First-principles data

hybrid DFT (HSE06) gives copper on the boron site in cubic BN (charge 0, spin 1, about C2v symmetry, nucleus: B with 4 N at 1.54 to 1.57 Å, 2.59 Å from the atom with the most spin, mean of 2 alike) a ¹¹B quadrupolar coupling constant C_Q of -0.19 MHz, a spin density integrated over the atom's Voronoi cell of 0.000 electrons, a s-projected spin magnetization within the atom's PAW sphere of -0.002 electrons and a p-orbital spin population in the atom's PAW sphere of -0.005 electrons.